Calculated properties

compound & symmetry & case & functional & remark & result \\
\hline
LaLi$_2$O$_7$Ta$_2$(001) surface & I4/mmm & outermost layer half a plane of Li, subsurface O & r²SCAN & - & vertical relaxation of surface lithium (negative towards the centre of the slab) -0.40 Å \\
pseudowollastonite (CaSiO3) & C2/c & La on Ca's site, site 4a at 0 0 0, in the growth that favours it most & r2SCAN with HSE06 band edges & further charges may be stable & energy of formation for net charge +1 with the electron chemical potential at the VBM -4.10 eV \\
Bi$_2$Mn$_3$O$_2$Sr$_2$(112) surface & I4/mmm & outermost layer half a plane of Mn, subsurface Sr, pattern: 2 of 2 that end so & r²SCAN & - & mean surface energy γ 0.83 J m⁻²; directionally averaged mean tensile surface stress f 1.0 N/m \\
chalcopyrite BeSiAs2 & I-42d & Si on Be's site & r2SCAN with HSE06 band edges & further charges may be stable & (2+/+) thermodynamic transition level above the valence band edge 1.33 eV; (2+/+) thermodynamic transition level below the conduction band edge 0.33 eV; (+/0) thermodynamic transition level above the valence band edge 1.42 eV; (+/0) thermodynamic transition level below the conduction band edge 0.24 eV \\
BLaNNi & P4/nmm & Ti as a dilute alloying solute & r²SCAN & it replaces Ni & enthalpy of solution at saturation 2.40 eV; solute relaxation volume 10.7 Å³ per solute atom \\
B$_2$BeNa$_2$O$_5$ & C2/c & B vacancy defect & HSE & - & (2+/+) thermodynamic transition level above the valence band edge 0.21 eV; (2+/+) thermodynamic transition level below the conduction band edge 6.55 eV; (+/0) thermodynamic transition level above the valence band edge 2.65 eV; (+/0) thermodynamic transition level below the conduction band edge 4.11 eV; (0/−) thermodynamic transition level above the valence band edge 3.04 eV; (0/−) thermodynamic transition level below the conduction band edge 3.72 eV \\
ordered Sr$_{0.5}$Ca$_{0.5}$TiO$_3$ & Pmc2$_1$ & Ti vacancy defect, in the growth limit that most favours this defect & r2SCAN with HSE06 band edges & - & energy of defect formation with the Fermi level at the gap centre 3.28 eV \\
Ga$_2$MgS$_2$Se$_2$ & R-3m & antisite S on the Se sublattice, in the growth limit that most favours this defect & r2SCAN+rVV10 with HSE06 band edges & further charges may be stable & energy of defect formation with the Fermi level at the gap centre 0.06 eV \\
K$_4$Nb$_2$O$_{23}$Si$_8$(110) surface & P-1 & outermost layer O, subsurface K, KO, Si and O, from the bulk band edges & HSE & - & electron affinity (EA) 1.83 eV \\
BiInS$_3$ & P2$_1$/m & Bi vacancy defect & r2SCAN+rVV10 with HSE06 band edges & - & zero-phonon energy for electron capture at a centre of charge +2 1.75 eV; d$_{FC}$ (electron capture, initial charge state +2) 0.56 eV; mean phonon energy ħω for electron capture at q = +2 29 meV; lower bound on the electron–phonon coupling strength (Huang–Rhys S) for electron capture at defect charge +2 19.2; classical barrier for nonradiative electron capture in the +2 charge state 0.62 eV; luminescence band maximum for radiative capture of an electron by the defect with charge +2 1.19 eV \\
ordered Cd$_{0.2}$Zn$_{0.8}$Te$_{0.8}$S$_{0.2}$ & Imm2 & Cd vacancy defect, in the growth limit that most favours this defect & r2SCAN+rVV10 with HSE06 band edges & further charges may be stable & energy of defect formation with the Fermi level at the gap centre 0.68 eV \\
RbGdTe4 & P4/nbm & (100) surface, ending in 2 Te over RbGd, from the bulk band edges & r2SCAN+rVV10 & - & ionization potential (IP) 4.22 eV \\
ordered Hf$_{0.5}$Zr$_{0.5}$O$_2$ & Pc & Al-for-Hf substitution adjacent to an Al-for-Hf substitution, chemically ordered alloy & PBE0 & - & E$_{bind}$ for Al$_\text{Hf}$ (q = -1) + Al$_\text{Hf}$ (q = -1) → (Al$_\text{Hf}$–Al$_\text{Hf}$) (q = -2) (positive means attraction) 0.13 eV \\
Al$_3$Cs$_2$F$_{12}$Li & R-3m & interstitial H atom, in the growth limit that most favours this defect & r2SCAN with HSE06 band edges & - & energy of formation for net charge +1 with the electron chemical potential at the VBM -3.58 eV; energy of formation for net charge 0 with the electron chemical potential at the VBM 3.65 eV; energy of formation for net charge -1 with the electron chemical potential at the VBM 9.80 eV \\
BaZn$_{13}$(111) surface & Fm-3c & outermost layer half a plane of Ba, subsurface 3 Zn & r²SCAN & - & isotropic surface stress f (tensile positive) 0.7 N/m \\
Cu$_2$ZnGe$_{0.375}$Sn$_{0.625}$S$_4$ & I-42m & randomly substituted solid solution & r²SCAN & - & formation enthalpy -0.56 eV/atom \\
lithium ytterbium oxide(103) surface & I4$_1$/amd & outermost layer Li, subsurface O and O, from the bulk band edges & r²SCAN & - & ionization potential (IP) 4.49 eV \\
gamma-germanium nitride & - & antisite N on the Ge sublattice, 8a position, fractional coordinates 0.12, 0.12, 0.12, equilibrated with the crystal's decomposition phases & r2SCAN with HSE06 band edges & further charges may be stable & energy of formation for net charge +1 with the electron chemical potential at the VBM 5.39 eV; energy of formation for net charge 0 with the electron chemical potential at the VBM 7.55 eV; energy of formation for net charge -1 with the electron chemical potential at the VBM 9.33 eV; energy of formation for net charge -2 with the electron chemical potential at the VBM 12.79 eV; energy of formation for net charge -3 with the electron chemical potential at the VBM 16.57 eV \\
cubic hafnium tungstate(100) surface & - & outermost layer 2 O, subsurface O and W & r²SCAN & - & calculated surface gap 3.45 eV \\
CoNi$_3$Si$_8$(100) surface & Pm-3m & outermost layer 4 Si, subsurface CoNi & r²SCAN & - & work function 4.87 eV \\
cadmium telluride & - & Na-for-Cd substitution adjacent to an Ag-for-Cd substitution & HSE & shallow levels aren't counted & highest thermodynamically stable charge state 0 e; lower limit of the stable charge-state range -2 e \\
C$_4$RuSc$_3$(001) surface & C2/m & outermost layer Sc, subsurface Sc, 2 C and Ru and, on the other side, outermost layer Sc, subsurface 2 C and Ru & r²SCAN & - & mean surface energy γ 2.20 J m⁻²; directionally averaged mean tensile surface stress f 1.4 N/m \\
bixbyite In2O3 & Ia-3 & Sn on In's site next to a vacancy of In & HSE & - & metastable (0/−) thermodynamic transition level above the valence band edge 2.02 eV; metastable (0/−) thermodynamic transition level below the conduction band edge 0.58 eV; metastable (−/2−) thermodynamic transition level above the valence band edge 1.56 eV; metastable (−/2−) thermodynamic transition level below the conduction band edge 1.04 eV \\
scheelite zirconium germanate & - & interstitial Ge & r2SCAN with HSE06 band edges & further charges may be stable & (4+/2+) thermodynamic transition level above the valence band edge 3.68 eV; (4+/2+) thermodynamic transition level below the conduction band edge 2.10 eV; (2+/0) thermodynamic transition level above the valence band edge 3.98 eV; (2+/0) thermodynamic transition level below the conduction band edge 1.80 eV \\
anatase titanium dioxide & - & H$_\text{i}$ migration, q=+1 & RPA+ on HSE06's orbitals & this method missed its lab check & diffusion barrier in the (0 0 1) plane 0.54 eV \\
alpha-ZnP2O6 & C2/c & (100) surface, ending in half a plane of Zn over O, from the bulk band edges & HSE & - & ionization potential (IP) 8.06 eV \\
BaFeO$_5$Sr$_2$(011) surface & Immm & outermost layer half a plane of Ba, subsurface O & r²SCAN & - & vertical relaxation of surface barium (negative towards the centre of the slab) -0.30 Å \\
WO3 & Pbcn & Sb on W's site & r2SCAN with HSE06 band edges & - & N$_{unpaired}$ (q = +2) 1; N$_{unpaired}$ (q = +1) 0.00; N$_{unpaired}$ (q = -1) 0.00 \\
H$_5$K$_3$O$_{14}$P$_4$(100) surface & C2/c & outermost layer half a plane of H, subsurface O, from the bulk band edges & r²SCAN & - & electron affinity (EA) 1.65 eV \\
In$_{0.208}$Ga$_{1.792}$O$_3$ & R-3c & randomly substituted solid solution & r²SCAN & - & heat of mixing 19.7 meV/atom; alloy interaction parameter 0.529 eV per shared site; density 6.57 g/cm3; relative volume deviation from Vegard's law 0.2 % \\
SSr$_3$Te$_2$ & I4/mmm & La-for-Sr substitution, site multiplicity 4, Wyckoff letter e, coordinates 0 0 0.34 & r2SCAN+rVV10 with HSE06 band edges & further charges may be stable & (+/0) thermodynamic transition level above the valence band edge 2.48 eV; (+/0) thermodynamic transition level below the conduction band edge 0.03 eV \\
Ba$_2$NdO$_6$Ru(100) surface & C2/m & outermost layer O, subsurface 2 Ba and, on the other side, outermost layer 2 O, subsurface NdRu & r²SCAN & - & mean surface energy γ 1.00 J m⁻²; height of occupied surface states above the valence-band maximum (VBM) 0.39 eV; directionally averaged mean tensile surface stress f 1.0 N/m \\